CHGNet 0.3.0 (machine-learned potential) predicts that C11b AlCr2 (under uniaxial strain of +2% in the [110] direction, other dimensions fixed) has a lowest zone-center optical phonon frequency (negative if imaginary) of 189.6 cm-1.